Calculations on MgZn4S4Te (space group R3m) with DFT-r2SCAN yield a calculated widest gap near the Fermi level of 0.851 eV and a calculated gap between filled and empty levels of 0.851 eV. Calculations on Au substituting for Si in C40 CrSi2 (space group P6222) (1 in 18) with OFR2 (remark: doubtful: it includes the strain energy of another functional's geometry) yield a substitution energy of 2.40 eV. Calculations on C_N (site 1 of 5) in Ga3Al3N5P (space group Cm) (1-in-15 replacement) with r²SCAN+D3(BJ)-ATM yield a substitution energy of 2.03 eV. With PET-OMat-S (machine-learned potential), we obtain for a neutral Cu-on-Ti antisite in MgTi2Pt2CuZn2 (space group P-4m2) (32-atom cell, from the pure elements) a defect formation energy of 1.05 eV. Calculations on V_Ga^× (site 2 of 5) in Ga5AlP5Sb (space group Pmm2) (24-atom simulation cell) with HSE03 yield a calculated gap between filled and empty levels of 0.000 eV. Calculations on V_As^× (next to 4 Al) in InAl3P2As2 (space group Amm2) (32-atom simulation cell) with rVV10 yield a net spin moment of the cell of 0.999 μB and a largest spin moment on one atom of 0.063 μB. With r²SCAN+D3(BJ), we obtain for CuAsSe2 (space group Pna2_1) a hole mass (harmonic mean over directions) of 2.769 m_e. With mBEEF, we obtain for a substitutional vanadium impurity at the silicon site in Co3Si (space group P6_3/mmc) (1-in-6 replacement) a density of states within about 0.4 eV of the Fermi level of 0.878 states/eV per atom. With DFT-r2SCAN, we obtain for Ca2RhIn8 (space group P4/mmm) a lattice constant a of 4.657 Å and a lattice constant c of 12.21 Å. With DFT-r2SCAN, we obtain for Ni_Cu (site 2 of 2) in famatinite-type Cu3AsSe4 (1-in-12 replacement) a lattice constant a of 5.543 Å, a lattice constant c of 11.10 Å, a mean distance from the doped site to its 4 nearest neighbours of 2.291 Å and a change in volume per atom of -0.414 %. With r²SCAN+D3(BJ), we obtain for As_Te (site 1 of 4) in WMoTe4 (space group Pmn2_1) (doped with 12.5% arsenic) a lattice constant a of 3.479 Å, a lattice constant b of 6.318 Å, a lattice constant c of 13.63 Å, a mean distance from the doped site to its 3 nearest neighbours of 2.642 Å and a change in volume per atom of -3.854 %. With DFT-r2SCAN, we obtain for a (101) slab of FeCo3Ga2 (space group P4/mmm) (8.1-Å-thick slab) a mean distance to the nearest neighbour of 2.436 Å, a distance between the film's outermost nuclei of 7.122 Å and a shortest distance between two atoms of 2.416 Å. With DFT-PBEsol, we obtain for V_Li^× in a sheet of LiZnCl3 (pure-element reservoirs, 40-atom supercell) a defect formation energy of 4.88 eV. With optB88-vdW, we obtain for Zn_Al in La2Ni4AlP3 (space group P-4m2) (1-in-4 replacement) (remark: doubtful: it includes the strain energy of another functional's geometry) a substitution energy of 0.51 eV. With DFT (LDA), we obtain for Re2SSeTe2 (space group P-1) a calculated band gap of 0.54 eV. With WC, we obtain for In substituting for Al (site 2 of 2) in LaIrAl2 (space group R3m) (1 in 16) a density of states within about 0.4 eV of the Fermi level of 0.699 states/eV per atom.